Computed values

| Compound | Space group | System | Method | Remark | Result |
|---|---|---|---|---|---|
| a-InGaZnO4 obtained at a quenching rate of 270 K ps⁻¹ | - | In atom (neighbours O at 2.14, 2.16, 2.25 and 2.27 Å; nearest metal Ga at 3.06 Å; 2.02 Å from the defect) with the most spin in its sphere at an O vacancy holding one H (charge 0; as H on metal; the missing O was bonded to 2 In and 1 Ga; nearest metals In at 2.0 Å, Zn at 2.2 Å, Zn at 2.6 Å, Zn at 2.7 Å and Ga at 2.9 Å) | HSE06 on r²SCAN geometries | a learned potential made the glass; it may ionize in a larger cell | atomic s spin population ρ_s in the PAW sphere 0.218 electrons; p spin population ρ_p inside the atom's PAW sphere 0.065 electrons; n_d↑ − n_d↓ in the atom's PAW sphere 0.004 electrons |
| bulk solid phase of Al2O3 | R-3c | etch reaction 1/2 Al2O3(s) + 3 HCl(g) + CO(g) → AlCl3(CO)(g) + 1.5 H2O(g) | ωB97M-V//r²SCAN+rVV10 | only r2SCAN+rVV10 has a lab check's verdict | energy of the overall reaction per atom removed 1.13 eV |
| 4H-SiC | P63mc | hafnium incorporated on the carbon sublattice, 4H polytype, C(h) site, neutral, Hf relaxed off-site into an interstitial-vacancy-like configuration, defect concentration 1×10²⁰ cm⁻³, directionally averaged | PBEsol (partly with r²SCAN force constants) + T-matrix and Boltzmann transport | the same calculation in r2SCAN missed its lab check; from a small supercell, whose images affect the defect strongly; rough, as it relaxed to another structure than r2SCAN's; that move may be an artifact of one k-point; rough, as its distortion may be an artifact of one k-point | κ_L (300 K, defect mass perturbation only) 128 W/m-K; κ_lat at 300 K with the defect modeled as a pure force-constant perturbation 131 W/m-K |
| H-covered Si(100)-p(2×1) with all dimers doubly occupied (one H per dimer Si) | - | surface Si atom (bonded to H and 2 Si, and to N of the adsorbate; 0.1 Å above the adsorbate-free surface's top heavy atom) beside reacted Co(CO)3(NO) (inserted into a surface Si-Si bond), areal coverage of 0.85 per square nanometer | HSE06 ΔSCF on r²SCAN+rVV10 geometries | its lab check passed, but had no case like this; other products may be lower | Si 2p3/2 BE (vs. E_vac of the adsorbate-free surface, one-point calibration to experiment) 104.64 eV; Si 2p3/2 binding energy shift relative to the substrate peak 0.73 eV |
| clean (111) surface of copper | - | C atom (bonded to H and 2 C; one of 5 alike) of intact adsorbed PhSH, areal coverage of 1.14 per square nanometer | r²SCAN on r²SCAN+rVV10 geometries | - | C Bader charge (ground state) -0.04 e; Bader charge on C in the core-hole state, including the charge of the hole -1.26 e; gain in QTAIM electron population of the adsorbate due to the core hole (exaggerates the charge transfer) 0.71; range of initial-state C 1s core-level shifts among like atoms (max − min) 0.24 eV |
| CH3C(CH)OH* → CH3C(CH)O* + H* on Mo(110) | - | - | rev-vdW-DF2 | not checked against measurements | energy of reaction with all species adsorbed separately -1.04 eV |
| ZrO2 | P42/nmc | nickel incorporated on the zirconium sublattice, each chemical potential set to the energy per atom of the pure element | rev-vdW-DF2 with HSE06 band edges | not checked against measurements | defect formation energy E^f for a mid-gap Fermi level 9.00 eV; favoured charge state with the Fermi energy at the middle of the band gap -2 e |
| hexagonal CdSe | - | interstitial boron | r²SCAN+rVV10 with HSE06 band edges | a lower state may be missing | highest stable charge state 3 e; lower end of the stable charge-state range 0.00 e |
| the reaction MoO2Br2* + SiH3* → MoO2Br* + SiH3Br* on Si-terminated Mo3Si(110) | - | - | r²SCAN+rVV10//rev-vdW-DF2 | the same calculation in rev-vdW-DF2 missed its lab check; close to its periodic image, so may depend on the cell's size; a lower path, on which other bonds change too, may exist | activation energy relative to the separately adsorbed reactants 0.89 eV |
| Hf in place of one Ru atom 2.3 Å below the stepped Ru(10-15) surface | - | - | r²SCAN+rVV10 on rescaled rev-vdW-DF2 geometries | the same calculation in rev-vdW-DF2 missed its lab check on pure metals | substitutional energy of Hf at the Ru site (μ_Hf and μ_Ru from the pure solids) -1.27 eV; segregation energy ΔE_seg referenced to a like site 3.9 Å beneath the surface (negative values favour this site) -0.27 eV |
| α-cristobalite SiO2(101) with 4.9 single silanols per nm² | - | reaction O-Hf(NEtMe)3* + H2O → O-Hf(NEtMe)2(OH)* + HNEtMe (co-reactant's ligand exchange; following O-H* + Hf(NEtMe)4 → O-Hf(NEtMe)3* + HNEtMe; the grafted Hf is bonded to one O and one OH of the surface), 1.63 nm² cell | r²SCAN+rVV10 | not checked against measurements | E_ads before reaction (negative = bound) -0.69 eV; energy of reaction between isolated reactants and isolated products -0.62 eV |
| Al6Re | Cmcm | missing aluminum atom, Al on Wyckoff site 8f | PBEsol + dilute-defect thermodynamics | not checked against measurements | effective E_f of the defect in stoichiometric material at low T 1.23 eV |